r2SCAN meta-GGA run on Mg6AuZn [I4/mmm] finished: mean Bader charge (Mg) = 0.76 e, mean Bader charge (Au) = -2.90 e, mean Bader charge (Zn) = -1.67 e
r2SCAN meta-GGA run on Ca₂H₃Cl [P3̄m1] finished: mean Bader charge (Ca) = 1.50 e, mean Bader charge (H) = -0.72 e, mean Bader charge (Cl) = -0.85 e
r2SCAN+rVV10 run on KTl₂GaI₄ [P2/m] finished: mean Bader charge (K) = 0.81 e, mean Bader charge (Tl) = 0.59 e, mean Bader charge (Ga) = 0.58 e, mean Bader charge (I) = -0.64 e
r2SCAN+rVV10 run on Sr₂In₃PaSe₆ [C2/m] finished: mean Bader charge (Sr) = 1.50 e, mean Bader charge (In) = 0.63 e, mean Bader charge (Pa) = 2.11 e, mean Bader charge (Se) = -1.17 e
r2SCAN meta-GGA run on Sc₂IrPt₃Ge₄ [P4̄m2] finished: mean Bader charge (Sc) = 1.67 e, mean Bader charge (Ir) = -0.87 e, mean Bader charge (Pt) = -1.25 e, mean Bader charge (Ge) = 0.32 e
r2SCAN meta-GGA run on Y6Pd5Ga [Cmmm] finished: mean Bader charge (Y) = 1.63 e, mean Bader charge (Pd) = -1.69 e, mean Bader charge (Ga) = -1.33 e
r2SCAN meta-GGA run on Y₂Fe₃Si₅ [P4/mnc] finished: mean Bader charge (Y) = 1.62 e, mean Bader charge (Fe) = -0.42 e, mean Bader charge (Si) = -0.40 e
r2SCAN meta-GGA run on ScZr₄As₅ [Immm] finished: mean Bader charge (Sc) = 1.63 e, mean Bader charge (Zr) = 1.69 e, mean Bader charge (As) = -1.68 e
r2SCAN meta-GGA run on ScAsTe [P4/nmm] finished: mean Bader charge (Sc) = 1.63 e, mean Bader charge (As) = -0.63 e, mean Bader charge (Te) = -1.00 e
r2SCAN meta-GGA run on α-cadmium orthotellurate finished: mean Bader charge (Cd) = 1.36 e, mean Bader charge (Te) = 3.40 e, mean Bader charge (O) = -1.25 e
r2SCAN meta-GGA run on Mg₅Zn₁₂Al₂ [C2/m] finished: mean Bader charge (Mg) = 1.52 e, mean Bader charge (Zn) = -0.78 e, mean Bader charge (Al) = 0.86 e
r2SCAN+rVV10 run on HgPtCl₆ [C2/c] finished: mean Bader charge (Hg) = 0.95 e, mean Bader charge (Pt) = 1.08 e, mean Bader charge (Cl) = -0.34 e
r2SCAN meta-GGA run on Ca₄Au₃ [R3̄m] finished: mean Bader charge (Ca) = 1.34 e, mean Bader charge (Au) = -1.79 e
r2SCAN meta-GGA run on ZrPdGa₂ [P4/mmm] finished: mean Bader charge (Zr) = 1.49 e, mean Bader charge (Pd) = -0.95 e, mean Bader charge (Ga) = -0.27 e
r2SCAN meta-GGA run on La₃Co₄Ge₄ [C2/m] finished: mean Bader charge (La) = 1.49 e, mean Bader charge (Co) = -0.29 e, mean Bader charge (Ge) = -0.83 e
r2SCAN+rVV10 run on Y₆FeSb₂ [P6̄2m] finished: mean Bader charge (Y) = 1.23 e, mean Bader charge (Fe) = -2.99 e, mean Bader charge (Sb) = -2.19 e
r2SCAN meta-GGA run on RbSn [I41/acd] finished: mean Bader charge (Rb) = 0.73 e, mean Bader charge (Sn) = -0.73 e
r2SCAN meta-GGA run on KAuAt₄O₁₂ [C2] finished: mean Bader charge (K) = 0.88 e, mean Bader charge (Au) = 1.26 e, mean Bader charge (At) = 2.75 e, mean Bader charge (O) = -1.10 e
r2SCAN meta-GGA run on BaMgCr₂O₈ [P3̄m1] finished: mean Bader charge (Ba) = 1.70 e, mean Bader charge (Mg) = 1.78 e, mean Bader charge (Cr) = 2.21 e, mean Bader charge (O) = -0.99 e
r2SCAN+U run on ordered Ba₀.₅Sr₃.₅CuCo₃O₁₂ [Amm2] finished: mean Bader charge (Ba) = 1.58 e, mean Bader charge (Sr) = 1.64 e, mean Bader charge (Cu) = 1.38 e, mean Bader charge (Co) = 1.75 e, mean Bader charge (O) = -1.10 e
r2SCAN meta-GGA run on Y₂Zr₂S₇ [Imm2] finished: mean Bader charge (Y) = 2.02 e, mean Bader charge (Zr) = 2.17 e, mean Bader charge (S) = -1.20 e
r2SCAN meta-GGA run on SrAg₁₀In₂ [Fmmm] finished: mean Bader charge (Sr) = 1.43 e, mean Bader charge (Ag) = -0.18 e, mean Bader charge (In) = 0.19 e
r2SCAN meta-GGA run on LaNi₃Ga₂ [P6/mmm] finished: mean Bader charge (La) = 1.41 e, mean Bader charge (Ni) = -0.46 e, mean Bader charge (Ga) = -0.01 e
r2SCAN meta-GGA run on La₃Au₂Ga₃ [Cmcm] finished: mean Bader charge (La) = 1.48 e, mean Bader charge (Au) = -1.34 e, mean Bader charge (Ga) = -0.59 e